First-principles data

Calculations on Mg on the Si site at the (110) twin boundary in MnP-type NiSi (1.47 solute atoms/nm²) with RPBE (remark: not checked against measurements) yield a segregation energy from the same sort of site in bulk NiSi (negative if bound) (most stable site) of -0.38 eV.